DD-PBE0 on HSE06 geometries gives the C–C complex (C_Al–C_Al) in corundum (Al₂O₃) (charge +3, spin 1/2, about C1 symmetry, nucleus: O with 3 Al at 1.80 to 1.84 Å, 2.63 Å from the atom with the most spin) a Fermi contact hyperfine coupling a_iso of ¹⁷O of -6.48 MHz, a ¹⁷O anisotropic hfi parameter (A∥ − a)/2 of -4.29 MHz, a ¹⁷O nuclear quadrupole coupling e²Qq/h of 3.82 MHz and an integrated spin magnetization in the atom's Voronoi volume of 0.022 electrons. HSE06 gives Ca replacing Ga (Ca_Ga) in monoclinic Ga₂O₃ (charge 0, spin 1/2, on the Ga site with 6 O at a mean 2.00 Å, about C1 symmetry, nucleus: O with 2 Ga at 1.91 to 2.07 Å and 1 Ca at 2.32 Å, with the most spin) a Fermi contact hyperfine coupling a_iso of ¹⁷O of -54.6 MHz, a ¹⁷O anisotropic hfi parameter (A∥ − a)/2 of -126 MHz, a ¹⁷O nuclear quadrupole coupling e²Qq/h of -14.2 MHz, a η of 0.57, an integrated spin magnetization in the atom's Voronoi volume of 0.855 electrons and a PAW-sphere s spin population of the atom of 0.013 electrons. r2SCAN on HSE06 geometries predicts that the Y–Ta complex (Y_Zr–Ta_Hf) in ordered Hf₀.₅Zr₀.₅O₂ (space group Pc, No. 7) (polar orthorhombic phase, Hf and Zr in alternate (001) planes, charge -1, spin 1/2, about C1 symmetry, nucleus: O with 1 Ta at 2.14 Å, 2 Zr at 2.14 to 2.28 Å and 1 Hf at 2.22 Å, 2.14 Å from the atom with the most spin) (remark: in a test radical the isotropic part was over 25% off the all-electron value) has a Fermi contact hyperfine coupling a_iso of ¹⁷O of -2.31 MHz and a ¹⁷O anisotropic hfi parameter (A∥ − a)/2 of -3.08 MHz. DD-PBE0 on HSE06 geometries gives Zn replacing La (Zn_La) in hexagonal La₂O₃ (charge -2, spin 1/2, about Cs symmetry, nucleus: O with 1 Zn at 2.14 Å and 3 La at 2.40 to 2.43 Å, 2.14 Å from the atom with the most spin, mean of 3 alike) (remark: this charge is never the stable one) a Fermi contact hyperfine coupling a_iso of ¹⁷O of -55.6 MHz, a ¹⁷O anisotropic hfi parameter (A∥ − a)/2 of -6.07 MHz, a ¹⁷O nuclear quadrupole coupling e²Qq/h of -2.52 MHz and an integrated spin magnetization in the atom's Voronoi volume of 0.051 electrons. DD-PBE0 on HSE06 geometries gives the Ti–Al complex (Ti_Hf–Al_Hf) in ferroelectric orthorhombic HfO₂ (charge 0, spin 1/2, about C1 symmetry, nucleus: O with 1 Al at 1.88 Å, 1 Hf at 2.23 Å and 1 Ti at 2.70 Å, with the most spin) (remark: a lower, rearranged state exists; the electron may be partly the host's own) a Fermi contact hyperfine coupling a_iso of ¹⁷O of -45.1 MHz, a ¹⁷O anisotropic hfi parameter (A∥ − a)/2 of -111 MHz, a ¹⁷O nuclear quadrupole coupling e²Qq/h of -11.7 MHz and an integrated spin magnetization in the atom's Voronoi volume of 0.717 electrons. r2SCAN on HSE06 geometries gives Sn replacing Zr (Sn_Zr) in monoclinic ZrO₂ (space group P2₁/c, No. 14) (charge -1, spin 1/2, about C1 symmetry, nucleus: O with 2 Zr at 2.03 to 2.12 Å and 1 Sn at 2.10 Å, 2.1 Å from the atom with the most spin) (remark: this charge is never the stable one; in a test radical the isotropic part was over 25% off the all-electron value) a Fermi contact hyperfine coupling a_iso of ¹⁷O of -72.8 MHz and a ¹⁷O anisotropic hfi parameter (A∥ − a)/2 of -8.86 MHz. HSE06 gives Os replacing Ti (Os_Ti) in tetragonal SrTiO₃ (charge 0, spin 1, about C1 symmetry, nucleus: O with 1 Os at 1.93 Å, 1 Ti at 2.04 Å and 2 Sr at 2.68 Å, 1.93 Å from the atom with the most spin) (remark: some of the distortion may be the host's own) a Fermi contact hyperfine coupling a_iso of ¹⁷O of -4.69 MHz, a ¹⁷O anisotropic hfi parameter (A∥ − a)/2 of 6.87 MHz, a ¹⁷O nuclear quadrupole coupling e²Qq/h of -3.42 MHz, a η of 0.02, an integrated spin magnetization in the atom's Voronoi volume of 0.172 electrons and a PAW-sphere s spin population of the atom of 0.002 electrons. DD-PBE0 on HSE06 geometries gives the Sn–Ge complex (Sn_Si–Ge_Si) in α-quartz SiO₂ (charge -1, spin 1/2, about C1 symmetry, nucleus: O with 1 Si at 1.59 Å and 1 Sn at 2.02 Å, 2.02 Å from the atom with the most spin) (remark: a lower, rearranged state exists) a Fermi contact hyperfine coupling a_iso of ¹⁷O of -124 MHz, a ¹⁷O anisotropic hfi parameter (A∥ − a)/2 of -25.0 MHz and an integrated spin magnetization in the atom's Voronoi volume of 0.155 electrons. PBEsol on HSE06 geometries gives Mo on Zn's site in wurtzite ZnO (space group P63mc) (charge +3, spin 1/2, about Cs symmetry, nucleus: O with 1 Mo at 1.79 Å and 2 Zn at 2.13 to 2.14 Å, 1.79 Å from the atom with the most spin) a Fermi contact hyperfine coupling a_iso of ¹⁷O of 1.88 MHz, a ¹⁷O anisotropic hfi parameter (A∥ − a)/2 of 1.61 MHz, a ¹⁷O nuclear quadrupole coupling e²Qq/h of -0.50 MHz and an integrated spin magnetization in the atom's Voronoi volume of -0.003 electrons. DD-PBE0 on HSE06 geometries predicts that Rh replacing Ge (Rh_Ge) in rutile GeO₂ (charge +1, spin 1, about D2h symmetry, nucleus: O with 2 Ge at 1.89 to 1.95 Å and 1 Rh at 1.91 Å, 1.91 Å from the atom with the most spin, mean of 4 alike) has a Fermi contact hyperfine coupling a_iso of ¹⁷O of -8.00 MHz, a ¹⁷O anisotropic hfi parameter (A∥ − a)/2 of -14.0 MHz, a ¹⁷O nuclear quadrupole coupling e²Qq/h of 5.37 MHz and an integrated spin magnetization in the atom's Voronoi volume of 0.152 electrons. PBEsol on HSE06 geometries predicts that Ir replacing In (Ir_In) in bixbyite In₂O₃ (charge +3, spin 3/2, on the In site with 6 O at a mean 2.18 Å, about S6 symmetry, nucleus: O with 1 Ir at 1.93 Å and 3 In at 2.27 to 2.38 Å, 1.93 Å from the atom with the most spin, mean of 6 alike) has a Fermi contact hyperfine coupling a_iso of ¹⁷O of -2.32 MHz, a ¹⁷O anisotropic hfi parameter (A∥ − a)/2 of 4.23 MHz, a ¹⁷O nuclear quadrupole coupling e²Qq/h of -3.98 MHz and an integrated spin magnetization in the atom's Voronoi volume of 0.164 electrons. PBEsol on HSE06 geometries predicts that Nb on Mg's site in MgO (space group Fm-3m) (charge +2, spin 1/2, about D4h symmetry, nucleus: O with 6 Mg at 2.05 to 2.12 Å, 4.7 Å from the atom with the most spin, mean of 8 alike) has a Fermi contact hyperfine coupling a_iso of ¹⁷O of -0.99 MHz, a ¹⁷O anisotropic hfi parameter (A∥ − a)/2 of -0.28 MHz, a ¹⁷O nuclear quadrupole coupling e²Qq/h of -0.08 MHz and an integrated spin magnetization in the atom's Voronoi volume of 0.001 electrons. PBEsol on HSE06 geometries predicts that Ge on Y's site next to N on O's site in cubic Y2O3 (space group Ia-3) (charge -1, spin 1/2, on the Y site with 6 O at a mean 2.28 Å, about C1 symmetry, nucleus: O with 3 Y at 2.19 to 2.20 Å, 2.9 Å from the atom with the most spin) (remark: this charge is never the stable one) has a Fermi contact hyperfine coupling a_iso of ¹⁷O of -20.6 MHz, a ¹⁷O anisotropic hfi parameter (A∥ − a)/2 of -4.81 MHz, a ¹⁷O nuclear quadrupole coupling e²Qq/h of -0.50 MHz and an integrated spin magnetization in the atom's Voronoi volume of 0.043 electrons. DD-PBE0 on HSE06 geometries gives Co replacing Sn (Co_Sn) in rutile SnO₂ (charge -1, spin 2, about D2h symmetry, nucleus: O with 3 Sn at 2.06 to 2.07 Å, 4.65 Å from the atom with the most spin, mean of 2 alike) a Fermi contact hyperfine coupling a_iso of ¹⁷O of -1.56 MHz, a ¹⁷O anisotropic hfi parameter (A∥ − a)/2 of -0.40 MHz, a ¹⁷O nuclear quadrupole coupling e²Qq/h of 6.58 MHz and an integrated spin magnetization in the atom's Voronoi volume of 0.008 electrons. DD-PBE0 on HSE06 geometries predicts that the vacancy–F complex (v_Hf–F_O) in zircon-type HfSiO₄ (charge 0, spin 1/2, about C1 symmetry, nucleus: O with 1 Si at 1.61 Å and 2 Hf at 2.13 to 2.27 Å, 2.73 Å from the atom with the most spin) (remark: this charge is never the stable one) has a Fermi contact hyperfine coupling a_iso of ¹⁷O of -1.75 MHz, a ¹⁷O anisotropic hfi parameter (A∥ − a)/2 of -4.44 MHz and an integrated spin magnetization in the atom's Voronoi volume of 0.022 electrons.